First-principles data

MS1 run on InAlS2Se (Cmc21) (remark: doubtful: it includes the strain energy of another functional's geometry) finished: formation energy from the elements = -0.83 eV/atom